1. CaRhSb<sub>2</sub> in No. 129: WC (remark: doubtful: it includes the strain energy of another functional's geometry) heat of formation -0.7 eV per atom
2. Si2S3O in C2: DFT-r2SCAN heat of formation -1.3 eV per atom